Q: What does DD-PBE0 on HSE06 geometries give for cobalt incorporated on the tin sublattice (Co$_{\mathrm{Sn}}$) in rutile SnO$_{2}$ (charge -1, spin 2, about D2h symmetry, nucleus: Sn with 6 O at 2.05 to 2.09 Å, 3.68 Å from the atom with the most spin, mean of 4 alike) (remark: the isotropic part lacks core polarization)?
A: The Fermi contact term of the ¹¹⁹Sn hyperfine interaction is -3.13 MHz and the anisotropic ¹¹⁹Sn hyperfine coupling constant b (A∥ = a + 2b) is -1.52 MHz.